formula; system; functional; remark; binding energy (positive if bound) relative to interstitial F 5.8 Å into the amorphous In2O3 (Fermi level at the VBM of amorphous In2O3) [eV]; binding energy (positive if bound) relative to interstitial F 5.8 Å into the amorphous In2O3 (Fermi level at mid-gap of amorphous In2O3) [eV]; binding energy (positive if bound) relative to interstitial F 5.8 Å into the amorphous In2O3 (Fermi level at the CBM of amorphous In2O3) [eV]
C_O with added F near the a-HfO2/a-In2O3 interface; 6.4 Å into the amorphous In2O3 from interface 1; hybrid DFT (HSE06); "one site in one model; includes a wider rearrangement of the stack; a lower state of another sort isn't counted; an unsure charge correction; its depth differs with its charge; not checked against measurements"; 0.85; 0.85; 0.85